Simulation summary

According to PBEsol+SOC, Co<sub>7</sub>Ga (Fm-3m, #225) has a DOS near E<sub>F</sub> (about ±0.2 eV) of 1.519 states/eV per atom, a max. atomic spin moment m<sub>s</sub> of 1.614 μB and a magnitude of the largest atomic orbital magnetic moment of 0.087 μB. According to r²SCAN, CaCuF<sub>6</sub> (R-3, #148) (remark: doubtful: the average over energy may be far from the value at the Fermi level itself, and can even change the other way) has a DOS near E<sub>F</sub> (about ±0.2 eV) of 0.647 states/eV per atom. At the HISS level, La<sub>3</sub>As<sub>2</sub>Bi (P-3m1, #164) shows a DOS near E<sub>F</sub> (about ±0.2 eV) of 0.070 states/eV per atom. According to r²SCAN+SOC, TaVMoRu (P4mm) (+1.5% biaxial strain in the (100) plane) has a DOS near E<sub>F</sub> (about ±0.2 eV) of 0.398 states/eV per atom, a mean carrier speed at the Fermi energy of 3.706 10⁵ m/s, an E<sub>strain</sub> of 10.63 meV per atom and a direction-averaged in-plane stress σ<sub>ip</sub> (positive for tension) of 7.301 GPa. At the DFT-LDA level, HfSe<sub>3</sub> (P2<sub>1</sub>/m, #11) (ε<sub>biax</sub> = -1.5% in the (001) plane, all other strains zero) shows a DOS near E<sub>F</sub> (about ±0.2 eV) of 0.102 states/eV per atom. According to HSE, Sc<sub>3</sub>Ru<sub>3</sub>BP<sub>2</sub> (P-62m, #189) has a DOS near E<sub>F</sub> (about ±0.2 eV) of 0.147 states/eV per atom. At the HSE level, Sc<sub>3</sub>Ru<sub>2</sub>Au (Cmmm, #65) shows a DOS near E<sub>F</sub> (about ±0.2 eV) of 0.221 states/eV per atom. At the rMS-RPBEl level, Ba2Ag2SnAs (P-6m2) shows a DOS near E<sub>F</sub> (about ±0.2 eV) of 0.552 states/eV per atom.